PBEsol gives the (11-20) surface of TaVN2 (space group P-6m2) (7.2 Å film) (remark: doubtful: it includes the strain energy of another functional's geometry) a surface energy per unit area of 3.4 J/m2. LDA predicts that a (100)-oriented surface of TiSnO4 (space group I-4m2) (7.6 Å thick) has a surface energy per unit area of 0.9 J/m2. r2SCAN gives a (101)-oriented surface of Ni2TlS2 (space group I4/mmm) (7.1 Å thick) (remark: doubtful: it includes the strain energy of another functional's geometry) a surface energy per unit area of 0.4 J/m2. PBEsol gives a (100)-oriented surface of MgHgZnTe3 (space group Imm2) (8.9 Å thick) a surface energy per unit area of 0.3 J/m2. PET-OMAD-S (machine-learned potential) predicts that a (11-20)-oriented surface of delta-WN (5.7 Å thick) has a surface energy per unit area of 1.8 J/m2. PET-MAD-S 1.6+D3(BJ) (machine-learned potential) gives a (101)-oriented surface of Bi2O2Se (space group I4/mmm) (11.1 Å thick) a surface energy per unit area of 0.7 J/m2. PBEsol gives a (110)-oriented surface of RhCo4 (space group I4/m) (7.9 Å thick) a surface energy per unit area of 2.9 J/m2. PBEsol gives a (100)-oriented surface of permingeatite (Cu3SbSe4) (5.6 Å thick) a surface energy per unit area of 0.5 J/m2. MACE-MPA-0 (machine-learned potential) gives the (11-20) surface of ZrTiN2 (space group R-3m) (7.8 Å film) a surface energy per unit area of 2.4 J/m2. PBE gives a (11-20)-oriented surface of CdSnP2 (space group R3m) (8.5 Å thick) a surface energy per unit area of 0.4 J/m2. PET-OMAD-S (machine-learned potential) gives a (001)-oriented surface of WGeSi (space group C2/m) (12.2 Å thick) a surface energy per unit area of 1.6 J/m2. PET-MAD-S 1.6 (machine-learned potential) gives the (11-20) surface of PtSeTe (space group P3m1) (9.8 Å film) a surface energy per unit area of 1.0 J/m2. PBEsol predicts that a (11-20)-oriented surface of GaAlNP (space group P3m1) (6.9 Å thick) has a surface energy per unit area of 0.5 J/m2. PBE gives a (100)-oriented surface of SrLaBi (space group I4/mmm) (9.8 Å thick) a surface energy per unit area of 0.6 J/m2. PET-OMat-S (machine-learned potential) predicts that a (001)-oriented surface of FeGa3 (space group P4_2/mnm) (16.5 Å thick) has a surface energy per unit area of 1.5 J/m2. PET-OMat-S (machine-learned potential) gives the (11-20) surface of InAlSbBi (space group R3m) (6.9 Å film) a surface energy per unit area of 0.4 J/m2. MACE-MPA-0 (machine-learned potential) gives a (100)-oriented surface of Ni2GaAs (space group Pmn2_1) (6.9 Å thick) a surface energy per unit area of 1.1 J/m2. PBEsol gives a (101)-oriented surface of AgAu (space group P4/mmm) (9.4 Å thick) a surface energy per unit area of 1.0 J/m2. PBE gives a (11-20)-oriented surface of ScVC2 (space group R-3m) (4.6 Å thick) a surface energy per unit area of 2.7 J/m2. PBEsol gives a (100)-oriented surface of MnP-type WP (space group Pnma) (11.5 Å thick) (remark: doubtful: it includes the strain energy of another functional's geometry) a surface energy per unit area of 2.5 J/m2. r2SCAN+D3(BJ) gives a (100)-oriented surface of InGaAl2N4 (space group I-4) (11.3 Å thick) a surface energy per unit area of 3.1 J/m2. PBE+D3 gives a (11-20)-oriented surface of InGaAlN3 (space group P3m1) (4.9 Å thick) (remark: doubtful: it includes the strain energy of another functional's geometry) a surface energy per unit area of 1.8 J/m2. PET-MAD-S 1.6 (machine-learned potential) predicts that the (010) surface of Na2CdCl4 (space group Pbam) (5.9 Å film) has a surface energy per unit area of 0.3 J/m2. PET-OMAD-S (machine-learned potential) predicts that the (010) surface of Au2O3 (space group Fdd2) (6.5 Å film) has a surface energy per unit area of 1.4 J/m2.